First-principles data

crystal; symmetry; system; theory; remark; result
InGaZnO4 in a low-density amorphous state at 5.24 g/cm³; -; "O atom (of a hydroxyl; neighbours In at 2.02 Å (which has 4 O), In at 2.12 Å (5 O); H at 0.996 Å; 1.0 Å from the defect) at interstitial H (charge +1; as a hydroxyl; nearest metals Zn at 2.4 Å, In at 2.5 Å, In at 2.7 Å, In at 2.7 Å and Zn at 3.6 Å), spectral broadening 1 eV, measured ZnO peak used as the energy calibration standard"; LAK with a full core hole on r²SCAN geometries; "such values missed their lab check; a learned potential made the glass"; "onset of the O K-edge absorption (where the cross-section reaches 0.25 Mb) 532.71 eV; centroid of the O K-edge absorption (over 528 to 548 eV) 539.62 eV; peak energy of the O K-edge absorption (1st of 2 peaks) 534.0 eV; peak energy of the O K-edge absorption (2nd of 2 peaks) 539.3 eV"
amorphous multicomponent oxide with In, Ga and Zn cations in a mole ratio of 3:2:1; -; "O atom (bonded to 1 In and 2 Ga; to 2 In and 2 Ga without the defect; 2.66 Å from the defect) at an O vacancy (charge +2; the missing O was bonded to 1 In, 2 Ga and 1 Zn; nearest metals In at 2.3 Å, Ga at 2.3 Å, Ga at 2.4 Å, Zn at 2.9 Å and Ga at 3.0 Å)"; HSE06 on r²SCAN geometries; "such values missed their lab check; a learned potential made the glass"; quadrupole coupling C_Q of ¹⁷O 4.54 MHz
reconstructed bare monoclinic HfO2(001) with 0.9 nm⁻² of O sites then each taken by 2 F; -; recoil ejection of Hf from the surface, kick along the outward normal to the Hf atom, which has 5 Hf-O and 1 Hf-F bonds to the surface and lies 1.20 Å below the highest atom, 1.06 nm² cell at 0 K, one trajectory after a recoil of 18.36 eV, the departing fragment being the kicked atoms with any ligands that hung on them, less any that have broken away; r²SCAN molecular dynamics; -; "rise of the departing fragment (at 13.32 fs) 0.58 Å; rise of the departing fragment (at 24.37 fs) 1.03 Å; rise of the departing fragment (at 38.99 fs) 1.56 Å; rise of the departing fragment (at 52.48 fs) 2.01 Å; rise of the departing fragment (at 70.02 fs) 2.54 Å; rise of the departing fragment (at 89.62 fs) 3.02 Å"
interstitial O in amorphous In-Ga-Zn-O with an In:Ga:Zn atomic ratio of 4:2:3; -; at a site where it rests at charge 0 as a peroxide ion, with O bonded to In at 2.12 Å, In at 2.20 Å, In at 2.55 Å, and O bonded to Zn at 1.94 Å, In at 2.18 Å, Ga at 2.23 Å; r²SCAN; "a learned potential made the glass; not checked against measurements, and a related check on crystals missed; a single hole may be bound too weakly; one site in one model; includes a lasting rearrangement of the glass"; "transition level below conduction band (0/-1) 0.69 eV; transition level above valence band (0/-1) 0.56 eV"
amorphous In-Ga-O with In:Ga = 1:5; -; "O atom (bonded to 1 In and 3 Ga; 3.78 Å from the defect) at interstitial H (charge +1; as a hydroxyl; nearest metals Ga at 2.4 Å, Ga at 2.5 Å, Ga at 2.7 Å, Ga at 2.7 Å and In at 3.5 Å)"; r²SCAN; "such values missed their lab check; a learned potential made the glass; includes a lasting rearrangement of the glass"; "quadrupole coupling C_Q of ¹⁷O 2.61 MHz; field-gradient asymmetry η 0.56"
HCHO* → HCO* + H* on EtCp-precovered Rh(111) (1.9 EtCp/nm²); -; slab area 1.57 × 10⁻¹⁴ cm² per cell; RPBE//rev-vdW-DF2; not checked against measurements; reaction energy (each species adsorbed separately) -0.55 eV
atomic H adsorbed on Si-terminated CoSi2(111) precovered with 5.4 Co per nm²; -; 1.12 nm² cell; rev-vdW-DF2; -; "net Bader charge on the adsorbate -0.36 e; work function change on adsorption -0.04 eV; highest harmonic wavenumber of the adsorbate 1601 cm-1"
Ru(0001)-p(2×2)-O (θ = 1/4, hcp sites); -; "C atom (bonded to 2 H, C and Zn; C-C 1.53 Å, C-Zn 1.97 Å) of intact adsorbed ZnEt2, adsorption density 0.57 nm⁻²"; r²SCAN ΔSCF on r²SCAN+rVV10 geometries; "its lab check passed, but had no case like this; at best metastable, as a reacted form is lower"; core-level C 1s binding energy (from the Fermi level, calibrated to one measured line) 283.03 eV
solid In(C13H25N2)(Me)2 (C13H25N2 has SMILES CC(=CC(C)=NC(C)(C)C)[N-]C(C)(C)C); -; molecular crystal, space group Fdd2, 2 formula units per primitive cell, hypothetical packing copied from the Al analogue; rev-vdW-DF2; the real compound may be bridged, and far less volatile; "mean In-N bond length 2.222 Å; mean In-C bond length 2.190 Å; shortest intermolecular C-H contact 2.70 Å; shortest intermolecular H-H contact 2.28 Å; shortest intermolecular C-C contact 3.54 Å"
bixbyite In2O3; Ia-3; complex of a Zr substitutional on In and a missing In atom, charge -1, spin 1/2, on the In site with 6 O at a mean 2.18 Å and the In site with 6 O at a mean 2.19 Å, about C1 symmetry, nucleus: In with 6 O at 2.10 to 2.27 Å, 2.22 Å from the atom with the most spin; HSE06; "this charge is never the stable one; the isotropic part lacks core polarization"; "principal ¹¹⁵In hyperfine value (smallest in size) -68.8 MHz; principal ¹¹⁵In hyperfine value (middle in size) -70.5 MHz; principal ¹¹⁵In hyperfine value (largest in size) -77.4 MHz"
W; Im-3m; ordered alloy with Mn on 1 of 16 W sites, neutral W15Mn cell of symmetry Pm-3m, in tension along [100], other stresses relaxed; r²SCAN; -; "true tensile stress (at 15% tensile strain) 29.4 GPa; true tensile stress (at 17.5% tensile strain) 28.8 GPa; true tensile stress (at 20% tensile strain) 25.8 GPa"
P_Si–H complex near the interface between SiO2 and the polar faces of 4H-SiC; -; interface 1 (SiO2 on the silicon face, (0001), of 4H-SiC), 3.2 Å into the 4H-SiC; HSE06; "one site in one model; this method missed its lab check"; isotropic P-31 hyperfine coupling of the atom with the most spin (charge state +1) 790.5 MHz
GaS multilayer of 4 layers with stacking sequence AbbA, CaaC, AccA, CaaC; -; stacking notation starts at the bottom, capitals mark anions; r²SCAN+rVV10; -; "spacing between the facing atomic planes of layers 1 and 2 (from the bottom) 3.184 Å; spacing between the facing atomic planes of layers 2 and 3 (from the bottom) 3.202 Å; spacing between the facing atomic planes of layers 3 and 4 (from the bottom) 3.208 Å"
initial complex formed between Si(CH3)4 and HI in the gas phase before protolytic cleavage to SiI(CH3)3 and CH4; -; multiplicity: singlet; PW6B95-D3(BJ)//ωB97X-D3(BJ); not checked against measurements; enthalpy at 298 K relative to the separated reactants -3.1 kJ/mol
scission of Al(C2H5)2Br* into Al(C2H5)Br* and C2H5* on Al-terminated ZrAl3 (110) in the D0₂₃ (ZrAl3-type) structure; -; -; r²SCAN+rVV10//rev-vdW-DF2; "the same calculation in rev-vdW-DF2 missed its lab check; no saddle, as the path falls straight to the products"; "energy of the proposed path's top above the adsorbed reactant 0.04 eV; energy of the proposed path's top relative to the gas-phase reactant -1.78 eV"
amorphous multicomponent oxide with In, Ga and Zn cations in a mole ratio of 2:3:1; -; Ga atom (bonded to 4 O at 1.84 to 1.94 Å), quenched, defect-free, sample ID 5; r²SCAN with semicore states; "such values missed their lab check; a learned potential made the glass"; quadrupole coupling C_Q of ⁷¹Ga 24.3 MHz
amorphous In-Zn-O with In:Zn = 5:1; -; "In atom (bonded to 5 O; 3.46 Å from the defect) at interstitial H (charge -1; as a hydroxyl; nearest metals In at 2.4 Å, In at 2.7 Å, In at 2.8 Å, In at 2.8 Å and Zn at 3.2 Å)"; r²SCAN; "such values missed their lab check, which had only other elements; a learned potential made the glass; it may ionize in a larger cell; metals trap two of the electrons, and in HSE06 such forms are almost never as stable as charge +1; includes a lasting rearrangement of the glass; the sign means little, as η is near 1"; "quadrupole coupling C_Q of ¹¹⁵In -106 MHz; field-gradient asymmetry η 0.96"
fivefold site of GaF3(01-12); -; ligand transfer F* + Hhfac → hfac* + HF, which hands hfac to a top Ga atom (originally bonded to 5 F), periodic surface cell, 2.01 nm² in area; transition-state theory on rev-vdW-DF2//r²SCAN+rVV10; "r2SCAN+rVV10 missed its lab check on barriers; a lower path may exist"; "log10 of the rate constant of crossing the barrier in s⁻¹ (from the adsorbed state, 150 °C) -6.3; log10 of the rate constant of crossing the barrier in s⁻¹ (from the adsorbed state, 250 °C) -2.6; log10 of the rate constant of crossing the barrier in s⁻¹ (from the adsorbed state, 350 °C) -0.1"
silicon-rich hydrogenated amorphous silicon nitride (SiN:H) with 13% H (modelled as Si52N56H16); -; reaction Si-N + HCl → Si-Cl + H-N of one molecule with one Si-N bond, at one 1.76 Å bond picked for a low transition state, with the attacked Si bonded to 3 N and 1 Si, and the leaving N to 3 Si at angles of 106° and 117° to the bond; r²SCAN+rVV10; "barely checked against measurements; the glass is a bond-switching model; probably about 0.2 eV too low, to judge by coupled cluster on molecules; the highest of 2 saddles; the attacked bond doesn't fully break"; "transition-state energy (relative to the free gas and the empty glass) -0.17 eV; activation barrier (from the molecule's lowest state beside the bond) 0.26 eV"
interstitial fluorine in a stack of amorphous HfO2 sandwiched between Ru(0001) electrodes; -; distance 7.4 Å to the electrode's outermost atomic plane, interface 1, in the a-HfO2 layer, 10.5×10¹³ cm⁻²; LAK; "one site in one model; includes another atom's leaving its site; includes a wider rearrangement of the stack; far spins add noise; only one void was searched; not checked against measurements"; formation energy at the electrode's Fermi level (against F2 molecules) -4.65 eV
cubic Y2O3; -; Sn substitutional on Y, 6-fold O-coordinated Y site, mean distance 2.28 Å, total magnetic moment 0 μB for q = -1 and 1 μB for q = -2; HSE06; one charge is never the lowest (negative U); "transition level above valence band (-1/-2) 5.38 eV; transition level below conduction band (-1/-2) 0.28 eV"
hexagonal GeO2; -; complex of an Al substitutional on Ge and an Y substitutional on Ge, ground-state configuration in each charge state; HSE06; "the supercell may bias an open shell's anisotropy; not checked against measurements"; "slope of the formation energy with tensile biaxial strain in the (001) plane (charge -1, Fermi level at the valence band top) -111 meV/%; slope of the formation energy with tensile strain under uniaxial stress along [100] (charge -1, Fermi level at the valence band top, minimum over orientations) -70 meV/%; slope of the formation energy with tensile strain under uniaxial stress along [100] (charge -1, Fermi level at the valence band top, maximum over orientations) -7 meV/%"
N on Si's site with added H near the interface of SiO2 on Si0.75Ge0.25(001) strained to Si; -; located in Si0.75Ge0.25, interface 1 at a distance of 3.8 Å; HISS; "one site in one model; the passivant doesn't stay bonded at the defect; not checked against measurements"; passivation reaction energy (negative if exothermic) exchanging atoms with H2 molecules (Fermi level at mid-gap of Si0.75Ge0.25) -0.89 eV
amorphous Ga-Zn oxide (Ga:Zn = 1:5); -; "Ga atom (neighbours O at 1.81, 1.84 and 1.85 Å; H at 1.61 Å; nearest metal Zn at 2.95 Å; 1.61 Å from the defect) at an O vacancy holding one H (charge +1; as H on metal; the missing O was bonded to 1 Ga and 3 Zn; nearest metals Zn at 1.9 Å, Ga at 2.0 Å, Zn at 2.0 Å, Zn at 2.4 Å and Zn at 3.1 Å)"; r²SCAN; "such values missed their lab check; a learned potential made the glass; the sign means little, as η is near 1"; "quadrupole coupling C_Q of ⁷¹Ga -7.8 MHz; field-gradient asymmetry η 0.97"
surface reaction PtF6* → PtF5* + F* over PtSi(011), Si-terminated, axes b < a < c, with a preadsorbed H density of 2.5 per nm²; -; slab area 1.58 × 10⁻¹⁴ cm² per cell; rev-vdW-DF2; "this method missed its lab check on clean surfaces' barriers; it may split as it lands; further bonds break past the saddle"; activation barrier from the adsorbed reactant 0.07 eV
amorphous In-Ga-O with In:Ga = 1:2; -; "O atom (bonded to 1 In and 2 Ga; 3.19 Å from the defect) at an O vacancy (charge +2; the missing O was bonded to 1 In and 2 Ga; nearest metals Ga at 2.0 Å, Ga at 2.3 Å, In at 2.5 Å, Ga at 2.9 Å and Ga at 3.1 Å)"; LAK on r²SCAN geometries; "such values missed their lab check; a learned potential made the glass"; quadrupole coupling C_Q of ¹⁷O 5.96 MHz
SnO2(110) (rutile), hydroxylated, with 4.7 terminal OH/nm² and 4.7 bridging OH/nm²; -; "O atom (in C2H8NOSn; bonded to H and Sn) of the adsorbed product of the step (O)2Sn(NMe2)2* + H2O → (O)2Sn(NMe2)(OH)* + HNMe2 (earlier: Sn(NMe2)4 binds at O-H and loses NMe2 as HNMe2, then the grafted group loses NMe2 as HNMe2 to another O-H), adsorption density 0.78 nm⁻²"; r²SCAN ΔSCF on r²SCAN+rVV10 geometries; "its lab check passed, but had no case like this; one NMe2 had taken a further hydrogen beforehand, which the equation doesn't show; the product may have lower forms"; "core-level O 1s binding energy (from the vacuum level of the adsorbate-free surface, calibrated to one measured line) 537.03 eV; core-level O 1s binding-energy shift (relative to the substrate's own line) 1.02 eV; initial-state part of the O 1s shift (relative to the substrate's own line) -0.30 eV; final-state (screening) part of the O 1s shift (relative to the substrate's own line) 1.32 eV"
an extra W atom in amorphous Mo2C; -; relaxed from the largest voids, mean over sites; r²SCAN; "this method missed its lab check; a learned potential made the glass; other atoms move most in some hops; some hops end in hardly any well; single hops understate the barrier to diffusion"; "barrier of the easiest single hop 2.40 eV; solution energy at the easiest hop's saddle (against bulk W) 3.80 eV"
wurtzite ZnO; P63mc; Li on Zn's site, charge -1, C3v symmetry; r²SCAN; -; "mean distance from Li to 4 O neighbours (for the defect's Li) 1.970 Å; net spin moment 0 μB"
a free-standing (101) film of 6 cation layers cut from tetragonal (P42/nmc) HfO2; -; indexed on a 3.6 × 3.6 × 5.2 Å cell, with 2 H2O taken up on each face, doped with 1 Al for Hf and 1 interstitial H per 45 Å² cell, dopants in the middle layers; one-shot HSE06 on r²SCAN+rVV10 orbitals and geometries; "not checked against measurements; the doped film is only metastable"; solution energy (taking up corundum and H2O and giving off monoclinic HfO2) 0.856 eV per Al
corundum (Al2O3); -; Hg substitutional on Al, charge +1, spin 1, about C3 symmetry, nucleus: Al with 6 O at 1.83 to 2.03 Å, 2.82 Å from the atom with the most spin; HSE06; -; "quadrupole coupling eQVzz/h of ²⁷Al 5.54 MHz; field-gradient asymmetry η 0.00; net spin on the atom (in its Voronoi cell) -0.006 electrons; net s spin on the atom (in its PAW sphere) -0.001 electrons; net p spin on the atom (in its PAW sphere) -0.003 electrons; net d spin on the atom (in its PAW sphere) -0.001 electrons"
hexagonal Ti2AlC; P6_3/mmc; Pd substitutional on Ti; PBEsol on r²SCAN geometries; not checked against measurements; solution energy (against bulk Pd and bulk Ti) 2.11 eV